First-principles data

Interstitial chlorine (Cl(i)) diffusion in trigonal Ta2N (P-31m, trigonal) (at rest Cl takes a site of N and pushes that atom out, in the fastest direction, within the (001) plane, under 1 bar each of HCl and H2, as if the solution stayed dilute and no compound formed) was studied in r2SCAN + harmonic transition-state theory (remark: not checked against measurements; the lowest interstitial has a host atom off its site, which may take a high barrier to reach; the small cell strains the saddle, raising its energy; reaching this path from the most stable site may cost more), where its log10 of the permeability in atoms/(m s) (100 °C) equals -76.6, its log10 of the permeability in atoms/(m s) (400 °C) equals -35.2 and its log10 of the permeability in atoms/(m s) (800 °C) equals -15.9. Within r2SCAN + harmonic transition-state theory, interstitial fluorine (F(i)) diffusion in cubic HfN (Fm-3m, cubic) (HF and H2 partial pressures of 1 bar each, dilute-solution approximation, compound formation neglected) (remark: not checked against measurements) is found to have a log10 of the permeability in atoms/(m s) (100 °C) of -45.9, a log10 of the permeability in atoms/(m s) (400 °C) of -17.6 and a log10 of the permeability in atoms/(m s) (800 °C) of -4.4. Interstitial chlorine (Cl(i)) diffusion in cubic PtAl2 (Fm-3m, cubic) (p(Cl2) = 1 bar, dilute-solution approximation, compound formation neglected) was studied in r2SCAN + harmonic transition-state theory (remark: not checked against measurements; a lower, broken-up form of the interstitial isn't counted; an unconverged hop may be higher; the barrier differs much at the rougher settings that chose the path), where its log10 of the permeability in atoms/(m s) (100 °C) equals -17.9, its log10 of the permeability in atoms/(m s) (400 °C) equals -1.7 and its log10 of the permeability in atoms/(m s) (800 °C) equals 5.8. Interstitial nitrogen (N(i)) diffusion in cubic Al3Sc (Pm-3m, cubic) (p(N2) = 1 bar, dilute-solution approximation, compound formation neglected) was studied in RPBE + harmonic transition-state theory on rescaled r2SCAN geometries and vibrations (remark: not checked against measurements), where its log10 of the permeability in atoms/(m s) (100 °C) equals 7.0, its log10 of the permeability in atoms/(m s) (400 °C) equals 11.8 and its log10 of the permeability in atoms/(m s) (800 °C) equals 14.2. Interstitial fluorine (F(i)) diffusion in hexagonal TaSi2 (P6222, hexagonal) (fastest diffusion direction, nearly isotropic, p(HF) = p(H2) = 1 bar, assuming a dilute solution and no compound formation) was studied in PBEsol + harmonic transition-state theory on rescaled r2SCAN geometries and vibrations (remark: not checked against measurements), where its log10 of the permeability in atoms/(m s) (100 °C) equals -40.4, its log10 of the permeability in atoms/(m s) (400 °C) equals -14.6 and its log10 of the permeability in atoms/(m s) (800 °C) equals -2.5. Within r2SCAN + harmonic transition-state theory, interstitial carbon (C(i)) diffusion in trigonal Ni2Al3 (P-3m1, trigonal) (highest-D direction, (001) in-plane, exposed to CH4 and H2 each at 1 bar, Henrian behavior and no compound precipitation assumed) (remark: not checked against measurements) is found to have a log10 of the permeability in atoms/(m s) (100 °C) of -31.2, a log10 of the permeability in atoms/(m s) (400 °C) of -4.9 and a log10 of the permeability in atoms/(m s) (800 °C) of 7.6. Within r2SCAN + harmonic transition-state theory, O migration by the interstitial mechanism in WC (P-6m2) (in the fastest direction, along [001], under 1 bar each of H2O and H2, as if the solution stayed dilute and no compound formed) (remark: not checked against measurements; a lower path may have been missed) is found to have a log10 of the permeability in atoms/(m s) (100 °C) of -77.0, a log10 of the permeability in atoms/(m s) (400 °C) of -33.4 and a log10 of the permeability in atoms/(m s) (800 °C) of -13.1. Interstitial hydrogen (H(i)) diffusion in hexagonal Os (P63/mmc, hexagonal) (over-barrier hopping only, along [001], where transport is fastest, 1 bar H2 atmosphere, treated as an ideal dilute solution without compound formation) was studied in RPBE + harmonic transition-state theory on rescaled r2SCAN geometries and vibrations (remark: the same calculation in r2SCAN missed its lab check on activation energies), where its log10 of the permeability in atoms/(m s) (100 °C) equals -1.2, its log10 of the permeability in atoms/(m s) (400 °C) equals 7.9 and its log10 of the permeability in atoms/(m s) (800 °C) equals 12.1. Interstitial nitrogen (N(i)) diffusion in cubic RuAl (Pm-3m, cubic) (NH3 and H2 partial pressures of 1 bar each, dilute-solution approximation, compound formation neglected) was studied in RPBE + harmonic transition-state theory on rescaled r2SCAN geometries and vibrations (remark: not checked against measurements), where its log10 of the permeability in atoms/(m s) (100 °C) equals -19.6, its log10 of the permeability in atoms/(m s) (400 °C) equals -0.2 and its log10 of the permeability in atoms/(m s) (800 °C) equals 9.0. Interstitial nitrogen (N(i)) diffusion in tetragonal CuAl2 (I4/mcm, tetragonal) (∥ [001] (fastest axis), P_NH3 = P_H2 = 1 bar, dilute behavior assumed, formation of compound phases excluded) was studied in PBEsol + harmonic transition-state theory on rescaled r2SCAN geometries and vibrations (remark: not checked against measurements; beyond the dilute limit, so only a formal value), where its log10 of the permeability in atoms/(m s) (100 °C) equals 7.8, its log10 of the permeability in atoms/(m s) (400 °C) equals 15.0 and its log10 of the permeability in atoms/(m s) (800 °C) equals 18.5. Within RPBE + harmonic transition-state theory on rescaled r2SCAN geometries and vibrations, interstitial chlorine (Cl(i)) diffusion in tetragonal TiAl3 (I4/mmm, tetragonal) (parallel to the (001) plane, where diffusion is fastest, p(Cl2) = 1 bar, dilute limit, compound formation neglected) (remark: not checked against measurements) is found to have a log10 of the permeability in atoms/(m s) (100 °C) of -37.7, a log10 of the permeability in atoms/(m s) (400 °C) of -13.0 and a log10 of the permeability in atoms/(m s) (800 °C) of -1.6. Interstitial phosphorus (P(i)) diffusion in cubic W (Im-3m, cubic) (p(P2) = 1 bar, dilute-solution approximation, compound formation neglected) was studied in PBEsol + harmonic transition-state theory on rescaled r2SCAN geometries and vibrations (remark: not checked against measurements; the barrier differs much at the rougher settings that chose the path), where its log10 of the permeability in atoms/(m s) (100 °C) equals -48.2, its log10 of the permeability in atoms/(m s) (400 °C) equals -19.3 and its log10 of the permeability in atoms/(m s) (800 °C) equals -5.8. Interstitial chlorine (Cl(i)) diffusion in cubic Rh (Fm-3m, cubic) (p(Cl2) = 1 bar, dilute-solution approximation, compound formation neglected) was studied in RPBE + harmonic transition-state theory on rescaled r2SCAN geometries and vibrations (remark: not checked against measurements; the small cell strains the interstitial, raising its energy; the small cell strains the saddle, raising its energy), where its log10 of the permeability in atoms/(m s) (100 °C) equals -71.7, its log10 of the permeability in atoms/(m s) (400 °C) equals -31.9 and its log10 of the permeability in atoms/(m s) (800 °C) equals -13.4. I migration by the interstitial mechanism in Ir (Fm-3m) (on the way I takes a site of Ir and pushes that atom out, under 1 bar each of HI and H2, as if the solution stayed dilute and no compound formed) was studied in r2SCAN+rVV10 + harmonic transition-state theory on rescaled r2SCAN geometries and vibrations (remark: not checked against measurements; the small cell strains the interstitial, raising its energy; the small cell strains the saddle, raising its energy), where its log10 of the permeability in atoms/(m s) (100 °C) equals -180.0, its log10 of the permeability in atoms/(m s) (400 °C) equals -92.3 and its log10 of the permeability in atoms/(m s) (800 °C) equals -51.5. Within r2SCAN + harmonic transition-state theory, interstitial fluorine (F(i)) diffusion in cubic ZrN (Fm-3m, cubic) (p(F2) = 1 bar, dilute-solution approximation, compound formation neglected) (remark: not checked against measurements) is found to have a log10 of the permeability in atoms/(m s) (400 °C) of 6.1 and a log10 of the permeability in atoms/(m s) (800 °C) of 10.6. Interstitial fluorine (F(i)) diffusion in cubic Pt (Fm-3m, cubic) (p(F2) = 1 bar, dilute-solution approximation, compound formation neglected) was studied in PBEsol + harmonic transition-state theory on rescaled r2SCAN geometries and vibrations (remark: not checked against measurements; run without spin, though r2SCAN would give the crystal moments), where its log10 of the permeability in atoms/(m s) (100 °C) equals -30.1, its log10 of the permeability in atoms/(m s) (400 °C) equals -8.4 and its log10 of the permeability in atoms/(m s) (800 °C) equals 1.7.